## the aqueous equilibrium [Ce(HO2)(H2O)6]²⁺ ⇌ [Ce(HO2)(OH)(H2O)5]⁺ + H⁺, ligand, in any protonation state: peroxide
ωB97M-V/SMD//B3LYP-D4 with 12 explicit outer waters results
remark: this method missed its lab check; the method's mean absolute error on like measurements is 1.6 log units
ionisation constant pKa at 25 °C: 8.4
standard reaction free energy ΔG° at 25 °C: 48.1 kJ mol⁻¹

## ion-pair production in the gas phase (e + SiF4(NH3) → NH3⁺ + SiF4⁻ + e)
r²SCAN-D4//ωB97X-D3(BJ) results
remark: not checked against measurements
0 K thermochemical threshold energy: 10.50 eV

## nitrided SiO2 on the (0001) and (000-1) faces of 4H-SiC, mean line of the regular O atoms inside the amorphous SiO2 in a stack
r²SCAN ΔSCF on HSE06 geometries results
remark: one small model of the interface
O 1s CEBE (zero at EV of 4H-SiC, scale calibrated to one measured line): 531.33 eV

## amorphous In-Ga-Zn oxide (In:Ga:Zn = 5:1:6), O atom (neighbours Zn at 1.93 Å (which has 4 O), In at 2.08 Å (5 O), In at 2.19 Å (6 O)), defect-free, quenched sample 3, 1 eV broadening, energy scale calibrated to ZnO's measured peak
r²SCAN with half a core hole results
remark: not checked against measurements; a learned potential made the glass
O K-edge σ_abs at peak 1 of 3: 0.77 Mb
O K-edge XANES peak height (absolute cross section, 2nd of 3 peaks): 0.93 Mb
O K-edge absorption cross section at the 3rd of 3 peaks: 0.50 Mb

## cleavage of a bond to Cl in SiClN(C(CH3)(NCH3))(CH3)* forming SiN(C(CH3)(NCH3))(CH3)* and Cl* on δ-Ni2Si(100) with Ni termination (lattice constants b < a < c)
rev-vdW-DF2 results
remark: this method missed its lab check; the surface itself rearranges
activation barrier relative to the adsorbed reactant: 0.23 eV

## the gas-phase dissociative electron attachment e⁻ + Mo(CO)4(PH3) → Mo(CO)3(PH3)⁻ + CO
r²SCAN-D4//ωB97X-D3(BJ) results
remark: not checked against measurements
0 K thermochemical threshold energy: 0.43 eV

## gas-phase reaction In(CH2tBu)Cl2 → InCl2 + CH2tBu
a collision-limit estimate on r²SCAN-D4//PBE0-D3(BJ) results
remark: not checked against measurements
log10(k∞,max/s⁻¹) at 200 °C: -5.5
log10(k∞,max/s⁻¹) at 300 °C: -1.0
log10(k∞,max/s⁻¹) at 400 °C: 2.2

## CH2C(O)O adsorbed on Ru(10-11)
r²SCAN+rVV10//rev-vdW-DF2 results
remark: the same calculation in rev-vdW-DF2 missed its lab check
E_f [CH4(g)/H2O(g)/H2(g) reference]: 1.40 eV

## isomerization of the cyclic adsorbate cyclo[CCCCH(O)CHCH]* to ring-opened CCHCHCH(O)CC* on Mo(321)
harmonic transition-state theory on optB88-vdW//rev-vdW-DF2 results
remark: the same calculation in rev-vdW-DF2 missed its lab check on barriers; the barrier may be too low, as DFT didn't follow the whole path
log10 k_fwd (s⁻¹) at 200 °C: 5.9
log10 k_fwd (s⁻¹) at 300 °C: 7.1
log10 k_fwd (s⁻¹) at 400 °C: 8.0
log10(k_rev/s⁻¹) at 300 °C: 2.1

## Cu (Fm-3m), Mo-Cl pair (Mo on Cu's site and Cl on Cu's site), 108-site supercell, 2.44 Å apart, on lattice sites 2.53 Å apart, sharing 4 host neighbours
r²SCAN results
V_rel(pair) − ΣV_rel(isolated defects): -0.5 Å^3
maximum displacement d_max of the host atoms: 0.17 angstrom
Mo Bader charge: 0.60 e
nearest Mo–Cu separation: 2.57 angstrom
displacement of Mo from the ideal lattice site: 0.04 angstrom
Cl Bader charge: -0.63 e

## amorphous-phase Ga2O3, Ga atom (bonded to 6 O at 1.90 to 2.20 Å), defect-free, melt-quenched sample 4
LAK on r²SCAN geometries results
remark: such values missed their lab check; a learned potential made the glass
gallium-71 quadrupolar coupling C_Q: -18.6 MHz

## gaseous carbonyl sulfide (COS), O atom (bonded to C), isolated-molecule calculation
HSE06 ΔSCF on r²SCAN+rVV10 geometries results
O 1s binding energy (referenced to the vacuum level, calibrated to one measured line): 540.39 eV
O 1s binding energy shift relative to O bonded to 2 H in gas-phase H2O: 0.50 eV

## amorphous indium-gallium oxide (1:1 In:Ga), Ga atom (neighbours O at 1.83, 1.84 and 1.92 Å; nearest metal Ga at 3.22 Å; 1.9 Å from the defect) with the most spin in its sphere at an O vacancy (charge +1; the missing O was bonded to 3 Ga; nearest metals Ga at 1.9 Å, Ga at 2.2 Å, Ga at 2.2 Å, Ga at 3.3 Å and In at 3.3 Å)
r²SCAN results
remark: not checked against measurements; a learned potential made the glass; it may ionize in a larger cell; this method's Ga and In couplings were 30 to 70% too small in two measured radicals; the isotropic part lacks core polarization; this form is never the stable one in HSE06
isotropic component of the ⁶⁹Ga hyperfine coupling tensor: 1859 MHz
smallest-magnitude principal component of the ⁶⁹Ga HFC tensor: 1803 MHz
⁶⁹Ga hyperfine principal value (intermediate in magnitude): 1806 MHz
⁶⁹Ga hyperfine coupling Azz (largest-magnitude principal value): 1968 MHz

## antipolar orthorhombic (Pbca) HfO2 with Ba on 3.12% of the cation sites and compensating vacancies on 1.56% of the O sites, clamped to the polar phase's (001) plane at -1% biaxial strain, in its own lowest orientation, one quasi-random Hf31BaO63 cell
LDA results
remark: not checked against measurements
smallest of the three pseudocubic lattice parameters: 4.929 angstrom
pseudocubic lattice parameter bpc, with apc ≤ bpc ≤ cpc: 5.056 angstrom
largest of the three pseudocubic cell lengths: 5.150 angstrom

## amorphous gallium-zinc oxide (5:1 Ga:Zn), Zn atom (bonded to 4 O; 3.53 Å from the defect) at an O vacancy holding one H (charge -1; as H on metal; the missing O was bonded to 3 Ga; nearest metals Ga at 1.3 Å, Ga at 2.0 Å, Ga at 2.4 Å, Ga at 3.0 Å and Ga at 3.5 Å)
LAK on r²SCAN geometries results
remark: such values missed their lab check; a learned potential made the glass; metals trap two of the electrons, and in HSE06 such forms are almost never as stable as charge +1
C_Q (e²qQ/h) of ⁶⁷Zn: 22.1 MHz

## tetragonal (P42/nmc) ZrO2 with Y on 12.5% of the cation sites and compensating vacancies on 3.12% of the O sites, clamped to the polar phase's (001) plane at +2% biaxial strain, in its own lowest orientation, one quasi-random Zr28Y4O62 cell
HSE06 on r²SCAN+rVV10 geometries results
remark: not checked against measurements; the tetragonal cell is distorted, and is tetragonal only on average
calculated band gap (counting any defect levels): 5.36 eV

## anatase (TiO2), Y substituting for Ti (YTi), charge +1, spin 1, about D2d symmetry, nucleus: O with 3 Ti at 1.92 to 1.99 Å, 2.68 Å from the atom with the most spin, mean of 8 alike
r²SCAN on HSE06 geometries results
remark: a lower, rearranged state exists
site spin magnetisation (Voronoi-cell integration): 0.046 electrons

## the transition state of the gas-phase ligand exchange MoF6 + BCl3 → MoClF5 + BCl2F, singlet path, step 1 of 2
ωB97X-D3(BJ) results
r_B–F (bond formed during the reaction): 1.90 angstrom
MBO of the B–F bond that forms in the reaction: 0.30

## originally pristine wurtzite-type ZnO(10-10) surface carrying 6.0 H adatoms per nm², reaction H(g) → H(surface), surface unit cell of 1.34 nm²
RPBE//r²SCAN+rVV10 results
remark: not checked against measurements
mean energy of reaction for building up this coverage from zero: -2.46 eV

## gas-phase dissociative ionization e⁻ + SiPhCl2 → SiCl2 + Ph⁺ + 2 e⁻
ωB97M-V//ωB97X-D3(BJ) results
remark: not checked against measurements
0 K thermochemical threshold energy: 10.41 eV

## a-Si2N2O with coverages of 1.7 nm⁻² for NH2, 3.4 nm⁻² for OH and 3.4 nm⁻² for NH, etch step (*NH)2(*O)Si(OH) + HF(g) → (*NH)(*O)SiF(OH) + *NH2 (HF breaking the Si-N back bond, with a neighbouring group of the surface as the proton's relay), Si site, starting coordination 2 O (1.62, 1.66 Å) + 2 N (1.70, 1.73 Å), rupture of the 1.70 Å bond, lateral cell area 1.18 nm²
transition-state theory on HSE06-D3(BJ)//r²SCAN+rVV10 results
remark: r2SCAN+rVV10 missed its lab check on barriers; a higher saddle may lie on the way; its edge-sharing tetrahedra may be unusually reactive; one patch of a glass that a learned potential made; one site of one small amorphous model; the surface is metastable, as it has a lower form
common logarithm of the rate in s⁻¹ per empty site for crossing the barrier from the gas at 1 Torr and 250 °C: -5.6
common logarithm of the rate in s⁻¹ per empty site for crossing the barrier from the gas at 1 Torr and 600 °C: -2.4
decadic logarithm of the barrier-crossing rate constant in s⁻¹ from the adsorbed state at 25 °C: -14.6
decadic logarithm of the barrier-crossing rate constant in s⁻¹ from the adsorbed state at 250 °C: -3.0
decadic logarithm of the barrier-crossing rate constant in s⁻¹ from the adsorbed state at 600 °C: 3.1

## rutile MgF2 (P42/mnm), Cl on F's site
r²SCAN with HSE06 band edges results
remark: a further charge may be stable
lowest value of q among the stable charge states: 0.00 e

## substrate-free HfO2 film with a thickness of 5 cation layers, cut parallel to the (111) plane of the polar Pca21 crystal, polarization along c, H2O adsorbed on both sides, 5 per side per 45 Å² surface cell
r²SCAN on r²SCAN+rVV10 geometries results
remark: not checked against measurements; includes the effect of the field from its faces' net charge
surface excess energy per unit area relative to the parent crystal and gaseous H2O at 0 K, averaged over both sides: -0.406 J/m²
relative energy ΔE taking the bulk m-phase (P21/c) and isolated H2O at 0 K as zero: -52.2 meV per cation

## Cl-covered cubic TaN(100) at a coverage of 10.4 Cl atoms/nm², starting from the clean surface, reaction HCl(g) → Cl(surface) + 1/2 H2(g), surface unit cell of 0.77 nm²
RPBE//r²SCAN+rVV10 results
remark: not checked against measurements; a rebuilt layer, which a real surface needn't reach; r2SCAN+rVV10's magnetism here may be an artefact; the slab may be too thin; the starting surface has a lower form
mean energy of reaction for building up this coverage from zero: -0.99 eV

## InGaZnO4 (amorphous, low density, 4.75 g/cm³), O atom (bonded to 1 In and 2 Ga at 1.85 to 2.24 Å), defect-free, melt-quenched sample 2
HSE06 on r²SCAN geometries results
remark: such values missed their lab check; a learned potential made the glass
¹⁷O quadrupole coupling constant (C_Q): -5.06 MHz

## gaseous HtBu-amd⁺, doublet, cation of: N,N'-di-tert-butylacetamidine
ωB97X-D3(BJ) results
min. Hirshfeld spin pop., single CH3 unit: 0.00
highest Hirshfeld spin density on any one CH3 group: 0.07
lowest Hirshfeld spin population on one C atom that bears no H: 0.00
highest Hirshfeld spin population on one C atom that bears no H: 0.05
Hirshfeld spin on the N not bound to H: 0.69
integrated spin density on the NH fragment (Hirshfeld partitioning): 0.03

## otherwise clean Ge(001)-2×1, reaction Cl* + H* → HCl(g) (recombinative desorption) at the two atoms of one dimer (Ge-Cl and Ge-H), 2.56 nm² cell
r²SCAN+rVV10 results
remark: this method missed its lab check on barriers
activation barrier: 1.64 eV
reverse barrier from the adsorbed products: 0.01 eV
overall energy barrier including desorption (largest rise from any state to a later one): 1.95 eV

## hydrogenated amorphous silicon carbonitride (SiCN:H) with 21% H (modelled as Si46N32C26H28), one He atom, at one cell's bottleneck, in a ring of 10 Si, 6 C and 4 N atoms, centred 1.73 Å from the nearest atom of the undisturbed glass, closest contact He to H 1.93 Å
r²SCAN on r²SCAN+rVV10 geometries results
remark: not checked against measurements; the glass is a bond-switching model
percolation barrier for permeation through the glass, measured from the free gas: 0.24 eV
energy barrier for diffusion along the easiest path through the glass (highest point minus lowest-energy site): 0.23 eV

## amorphous In-Ga-Zn-O (In:Ga:Zn = 2:1:2), O atom (bonded to 2 In, 1 Ga and 1 Zn; 3.56 Å from the defect) at interstitial H (charge -1; as a hydroxyl; nearest metals Zn at 2.5 Å, In at 2.7 Å, Ga at 2.7 Å, Ga at 2.9 Å and Ga at 3.0 Å)
HSE06 on r²SCAN geometries results
remark: such values missed their lab check; a learned potential made the glass; it may ionize in a larger cell; metals trap two of the electrons, and in HSE06 such forms are almost never as stable as charge +1; includes a lasting rearrangement of the glass
¹⁷O quadrupole coupling constant (C_Q): 2.44 MHz

## amorphous indium-zinc oxide (1:2 In:Zn), O atom (bonded to 3 In and 1 Zn; 2.72 Å from the defect) at interstitial H (charge +1; as a hydroxyl; nearest metals Zn at 2.3 Å, Zn at 2.4 Å, In at 2.4 Å, Zn at 2.4 Å and In at 2.8 Å)
r²SCAN results
remark: not checked against measurements; a learned potential made the glass; without the cell's charged background, about 0.2 eV higher per unit of positive charge; with the core hole its sign may differ
O 1s binding energy shift in the initial-state approximation, relative to the O mean in the pristine film: 0.26 eV
change in the atom's initial-state O 1s binding energy on introducing the defect: 0.09 eV

## M-phase (P21/c) Hf0.5Zr0.5O2 (111) film with 5 layers of metal ions and vacuum on both sides, alternating Hf and Zr planes, 5 H2O adsorbed per 49 Å² cell on each surface
r²SCAN+rVV10 results
remark: not checked against measurements; some molecules are loosely bound and turn easily; sensitive to the arrangement of H
avg. bond length (cation layer no. 1 from the higher-vacuum-level surface): 2.138 angstrom
avg. bond length (cation layer no. 2 from the higher-vacuum-level surface): 2.131 angstrom
avg. bond length (cation layer no. 3 from the higher-vacuum-level surface): 2.133 angstrom
avg. bond length (cation layer no. 4 from the higher-vacuum-level surface): 2.131 angstrom
avg. bond length (cation layer no. 5 from the higher-vacuum-level surface): 2.139 angstrom

## Si3N4 (P63/m, No. 176), β-Si3N4 prototype, triaxial tension with principal stresses σ1 = σ2 = σ3
HSE06 on r²SCAN geometries results
remark: on a coarse k-mesh that may miss the band edges
band-gap energy at the highest point of the r2SCAN stress–strain curve: 2.04 eV